First-principles data

MS-PBEl run on La2YCuO6 (P2/m, no. 10) (remark: doubtful: the cell and its end members may not have kept one structure) finished: enthalpy of mixing ΔH_mix from the P2/m end members La3CuO6 and Y3CuO6 = 31.36 meV/atom